At the r2SCAN+rVV10 level, one Zr atom on a free-standing 1H-WS₂ sheet with an O impurity on one S site of the upper surface (adatom site after deposition from below) shows a Bader charge of Zr of 1.10 e, a Hirshfeld moment of Zr of 2.10 μB, a net spin moment of 4 μB, a shortest Zr-S distance of 2.48 Å and a shortest Zr-W distance of 3.20 Å.

At the r2SCAN level, Ti on Zr's site next to a vacancy of O in monoclinic ZrO2 (space group P21/c) (charge +2, on the O site with 3 Zr at 2.05 to 2.16 Å) shows a Bader charge of Zr (one atom 4.4 Å from the defect's centre) of 2.66 e, a Bader charge of O (one atom 5.3 Å from the defect's centre) of -1.34 e and a Bader charge of Zr (one atom 5.4 Å from the defect's centre) of 2.67 e.

According to r2SCAN, Zr on Nb's site in NbN (space group P-6m2) has a Bader charge of Zr of 1.82 e, a magnetic moment of Zr of 0 μB, a relaxation volume of 2.5 Å³, a shortest Zr-N distance of 2.27 Å and a shortest Zr-Nb distance of 2.89 Å.

According to r2SCAN, fluorine on the oxygen site neighboring zirconium on the scandium site in cubic scandium oxide (space group Ia3̄, #206) (charge 0, on the Sc site with 6 O at 2.08 to 2.16 Å, atom: Zr with 5 O at 2.05 to 2.24 Å and 1 F at 2.64 Å, part of the defect) has a Bader charge of Zr (ground state) of 1.88 e.